DFT results

triclinic CuMn2O9Sr4 [P1, triclinic] by r²SCAN+U+rVV10 → theoretical least direct gap 2.30 eV
monoclinic NTe3Y3 [P2_1/c, monoclinic] by HSE06 hybrid DFT → theoretical least direct gap 1.82 eV